Calculated properties

1. Al₇P₂AsSb₄ in R3m, Pb atom occupying an Al lattice site (site 3 of 7), 1 in 28: r2SCAN meta-GGA (remark: doubtful: the moment doesn't fit the electron count, so bands are partly filled on this k-mesh) cell spin magnetic moment 0.640 μ_B, maximum local spin moment 0.088 μ_B
2. petedunnite (CaZnSi₂O₆) in C2/c, In atom occupying a Si lattice site, 1 in 8: r2SCAN meta-GGA cell spin magnetic moment 1 μ_B, maximum local spin moment 0.470 μ_B
3. γ-Ba₄Ta₂O₉ in P6₃/m, Br atom occupying an O lattice site (4-fold site), 1 in 18: r2SCAN meta-GGA cell spin magnetic moment 1 μ_B
4. Pt2SSe2Te in P21, P substituting for Se (next to 2 Pt and 1 Te), 12.5% P: DFT-LDA (remark: doubtful) cell spin magnetic moment 0.000 μ_B, maximum local spin moment 0.000 μ_B